Computed values

GdScSb in P4/nmm, (100) surface, 8.6 Å film by DFT (PBEsol) → average nearest-neighbour interatomic distance 3.019 angstrom, slab thickness d between the centres of the outermost atoms 6.573 angstrom, minimum nearest-neighbour distance 2.949 angstrom
ZnZr2Si(010) slab in Amm2, t_film = 3.8 Å by r2SCAN meta-GGA → average nearest-neighbour interatomic distance 2.575 angstrom, slab thickness d between the centres of the outermost atoms 2.470 angstrom, minimum nearest-neighbour distance 2.491 angstrom
Nb3B4(100) slab in Immm, t_film = 7.8 Å by r2SCAN meta-GGA → average nearest-neighbour interatomic distance 2.031 angstrom, slab thickness d between the centres of the outermost atoms 6.170 angstrom, minimum nearest-neighbour distance 1.752 angstrom
Sn2Au2CuAg(100) slab in Immm, t_film = 4.0 Å by r2SCAN meta-GGA → average nearest-neighbour interatomic distance 2.674 angstrom, slab thickness d between the centres of the outermost atoms 3.420 angstrom, minimum nearest-neighbour distance 2.630 angstrom
Cu4AgCo(110) slab in P4mm, t_film = 5.5 Å by r2SCAN meta-GGA → average nearest-neighbour interatomic distance 2.479 angstrom, slab thickness d between the centres of the outermost atoms 4.186 angstrom, minimum nearest-neighbour distance 2.395 angstrom
FeYbGe(010) slab in C2/m, t_film = 4.1 Å by DFT (PBEsol) → average nearest-neighbour interatomic distance 2.420 angstrom, slab thickness d between the centres of the outermost atoms 2.307 angstrom, minimum nearest-neighbour distance 2.203 angstrom
Cr3N in P6322, (11-20) surface, 6.9 Å film by r2SCAN meta-GGA → average nearest-neighbour interatomic distance 1.887 angstrom, slab thickness d between the centres of the outermost atoms 5.726 angstrom, minimum nearest-neighbour distance 1.847 angstrom
rutile-type PdF2 in P42/mnm, (001) surface, 8.7 Å film by r2SCAN meta-GGA → average nearest-neighbour interatomic distance 2.000 angstrom, slab thickness d between the centres of the outermost atoms 6.975 angstrom, minimum nearest-neighbour distance 1.971 angstrom
V2AlC (vanadium aluminum carbide) in R3m, (11-20) surface plane, t_film = 4.3 Å by r2SCAN meta-GGA → average nearest-neighbour interatomic distance 2.093 angstrom, slab thickness d between the centres of the outermost atoms 2.959 angstrom, minimum nearest-neighbour distance 1.891 angstrom
Ga2PtCa, (010)-oriented slab, roughly 10 Å in thickness, outermost Ca sites occupied by Eu by DFT (PBEsol) → average nearest-neighbour interatomic distance 2.678 angstrom, thickness excluding van der Waals radii 8.621 angstrom, shortest interatomic distance between a substituted site and the remainder of the film 3.068 angstrom
CaPt2Ga2 in I4/mmm, (100) surface, 8.2 Å film by r2SCAN meta-GGA → average nearest-neighbour interatomic distance 2.614 angstrom, slab thickness d between the centres of the outermost atoms 6.250 angstrom, minimum nearest-neighbour distance 2.481 angstrom
AlRu2Ta3(110) slab in P4/mmm, t_film = 4.2 Å by r2SCAN meta-GGA → average nearest-neighbour interatomic distance 2.600 angstrom, slab thickness d between the centres of the outermost atoms 2.299 angstrom, minimum nearest-neighbour distance 2.559 angstrom
Au4NiY5(101) slab in P4/mmm, t_film = 10.3 Å by r2SCAN meta-GGA → average nearest-neighbour interatomic distance 2.904 angstrom, slab thickness d between the centres of the outermost atoms 9.843 angstrom, minimum nearest-neighbour distance 2.676 angstrom
MoCu2Cl6 in R-3, nanosheet, thickness of 2 layers by r2SCAN+D3(BJ) → average nearest-neighbour interatomic distance 2.232 angstrom, thickness excluding van der Waals radii 8.699 angstrom, average interlayer distance d 5.805 angstrom
Ta2Ru in I4/mmm, (001) surface, 4.8 Å film by r2SCAN meta-GGA → average nearest-neighbour interatomic distance 2.626 angstrom, slab thickness d between the centres of the outermost atoms 2.710 angstrom, minimum nearest-neighbour distance 2.626 angstrom
Ti2Zr2HfN5(110) slab in I4mm, t_film = 4.4 Å by DFT (PBEsol) → average nearest-neighbour interatomic distance 2.125 angstrom, slab thickness d between the centres of the outermost atoms 2.291 angstrom, minimum nearest-neighbour distance 2.062 angstrom
ZrTiSe2Te2 in P2/m, sheet, 2 layers by r2SCAN+D3(BJ) → average nearest-neighbour interatomic distance 2.663 angstrom, thickness excluding van der Waals radii 10.09 angstrom, average interlayer distance d 6.512 angstrom
In5AgMg4(110) slab in P4/mmm, t_film = 6.8 Å by r2SCAN meta-GGA → average nearest-neighbour interatomic distance 3.068 angstrom, slab thickness d between the centres of the outermost atoms 4.755 angstrom, minimum nearest-neighbour distance 2.902 angstrom
AlGa4P3As2(11-20) slab in R3m, t_film = 7.8 Å by HSE06 hybrid DFT → average nearest-neighbour interatomic distance 2.358 angstrom, slab thickness d between the centres of the outermost atoms 6.574 angstrom, minimum nearest-neighbour distance 2.325 angstrom
CaSr4O5(001) slab in I4/m, t_film = 7.6 Å by HSE06 hybrid DFT → average nearest-neighbour interatomic distance 2.470 angstrom, slab thickness d between the centres of the outermost atoms 5.070 angstrom, minimum nearest-neighbour distance 2.399 angstrom
Fe2Ge(100) slab in I4/mmm, t_film = 7.6 Å by r2SCAN meta-GGA → average nearest-neighbour interatomic distance 2.444 angstrom, slab thickness d between the centres of the outermost atoms 6.340 angstrom, minimum nearest-neighbour distance 2.400 angstrom
NiRu4Zr5(101) slab in P4/mmm, t_film = 9.5 Å by r2SCAN meta-GGA → average nearest-neighbour interatomic distance 2.627 angstrom, slab thickness d between the centres of the outermost atoms 8.573 angstrom, minimum nearest-neighbour distance 2.498 angstrom
Pd4Ag3Ga in I4/mmm, (100) surface, 10.4 Å film by r2SCAN meta-GGA → average nearest-neighbour interatomic distance 2.649 angstrom, slab thickness d between the centres of the outermost atoms 9.228 angstrom, minimum nearest-neighbour distance 2.532 angstrom
ZnTiO3 (zinc metatitanate) in P-1, (110) surface plane, t_film = 11.7 Å by HSE06 hybrid DFT → average nearest-neighbour interatomic distance 1.813 angstrom, slab thickness d between the centres of the outermost atoms 10.95 angstrom, minimum nearest-neighbour distance 1.713 angstrom